We ran TM on Cu6Fe2SnS8 (copper iron tin sulfide) (space group P-4m2) (biaxial ε_∥ = +3%, (001) plane) (remark: not the ground state) and found that its electronic density of states near the Fermi level (within about 0.4 eV) is 0.440 states/eV per atom, its spin polarisation in the vicinity of the Fermi level is 41.89 % and its largest local spin magnetic moment μ_spin is 2.884 μ_B.
We ran HSE on Mg2Sc2Cu (space group I4/mmm) (remark: doubtful: it includes the strain energy of another functional's geometry) and found that its formation energy from the elements is -0.14 eV per atom.